Ca₂TiSnO₆ (P4mm) (on the lattice of Pb2TiSnO6) was studied in DFT-PBEsol, where its mean distance to the nearest neighbour equals 2.056 Å and its mean distance from the Ca site to its first shell of neighbours equals 2.746 Å. Within DFT-PBE, HfSe2O6 (P21/c) (remark: without LO-TO splitting) is found to have a highest zone-center phonon of 889 cm-1. Within DFT-PBEsol, SrCd2As2 (P-3m1) (+2.4% biaxial strain in the (0001) plane) is found to have a strain normal to the (0001) plane of -1.693 %. WTa₂N₃ (P-6m2) was studied in rSCAN, where its density of states within about 0.2 eV of the Fermi level equals 0.361 states/eV per atom. Within MACE-MPA-0 (machine-learned potential), Hf2PtNiSi2 (P21/m) is found to have a shear modulus (Hill average) of 91.92 GPa and a Young's modulus (Hill average) of 236.9 GPa. Na₂FeO₄ (sodium ferrate(VI)) (Cmcm) (-1.6% biaxial strain in the (001) plane) was studied in DFT-PBE, where its longest distance from Fe to its first shell of neighbours equals 1.665 Å and its strain normal to the (001) plane equals 1.159 %. ZnAl₂ZrN₄ (Pm) was studied in DFT-PBEsol, where its volume equals 11.9 Å³/atom. Within DFT-PBEsol, TiNiSi₄ (R-3m) (-4.5% uniaxial strain along [1-100], other dimensions held) is found to have a density of states within about 0.2 eV of the Fermi level of 0.326 states/eV per atom and a uniaxial stress, positive in tension of -11.13 GPa. AgPbAs (P4₂/mmc) (at 1.5 GPa) was studied in DFT-PBEsol, where its change in volume equals -3.173 %. Within DFT-r2SCAN, Ge₂ZrTiO₆ (Pmm2) (remark: without LO-TO splitting) is found to have a highest zone-center phonon of 837 cm-1. BaAl₂PbO₆ (R32) was studied in MACE-MPA-0 (machine-learned potential), where its formation energy equals -2.33 eV/atom. ScNbO4 (P-4m2) (at 10 GPa) was studied in DFT-PBEsol, where its lattice constant a equals 3.434 Å, its lattice constant c equals 5.028 Å, its density equals 5.655 g/cm³, its mean distance to the nearest neighbour equals 1.991 Å, its shortest distance from O to its first shell of neighbours equals 1.958 Å and its longest distance from O to its first shell of neighbours equals 2.024 Å. Within GFN1-xTB (tight binding), cubic indium monophosphide (F-43m) (+2.4% shear strain between [110] and [001]) is found to have a lowest optical phonon at the zone centre (negative if imaginary) of 330.5 cm⁻¹. Within DFT-HSE06, ZrSnS₃Se (P3m1) (-2.4% biaxial strain in the (0001) plane) is found to have a calculated smallest direct gap of 1.962 eV. Within DFT-r2SCAN, Cr₂Se₃O₉ (P6₃/m) is found to have a magnetic moment of 0.00 μB/atom. Within SevenNet-l3i5 (machine-learned potential), Ba₂CuTe₃ (P-6) is found to have a lowest optical phonon at the zone centre (negative if imaginary) of 24.77 cm⁻¹.